LiZrPt$_{2}$ (space group No. 123), constrained to the LiNbPt$_{2}$ lattice | PBEsol | bulk elastic modulus 183 GPa
ordered Sr$_{0.5}$Ba$_{0.5}$O$_{2}$ (space group No. 12) | AM05 | enthalpy of formation -2.10 eV/atom